First-principles data

- As$_2$O$_5$ (P2$_1$/c): HSE06 calculated minimum direct band gap 3.31 eV, calculated E$_{gap}$ with SO coupling 3.28 eV, ρ 4.76 g cm⁻³, decomposition energy (negative if stable) 64 meV/atom; vs lab value: As2O5 (amorphous): density 4.32 g/cm³ (298 K)
- orthorhombic Ta$_2$CaO$_6$: HSE06 calculated minimum direct band gap 5.11 eV, calculated E$_{gap}$ with SO coupling 5.09 eV, ρ 7.38 g cm⁻³, decomposition energy (negative if stable) -25 meV/atom; vs lab value: Ta2CaO6 (phase not stated): band gap 4.0 eV
- Sr3SiO5 (P4/ncc): GGA-PBEsol calculated minimum direct band gap 3.94 eV
- Nb$_4$Li$_2$O$_{11}$ (C2/c): HSE06 calculated minimum direct band gap 4.37 eV
- Nb$_3$YO$_6$ (P$\bar{6}$2m): HSE06 calculated minimum direct band gap 2.24 eV
- NiPSe (Pbcn): r²SCAN calculated minimum direct band gap 0.60 eV
- SnSO$_4$ (Cmcm): HSE06 calculated minimum direct band gap 4.33 eV
- hollandite TiO$_2$ (I4/m): HSE06 calculated minimum direct band gap 4.27 eV, ρ 3.48 g cm⁻³, decomposition energy (negative if stable) 64 meV/atom; vs lab value: density 3.46 g/cm³ (hollandite TiO2(H)); TiO2 (anatase, I41/amd): smallest direct gap 3.5 eV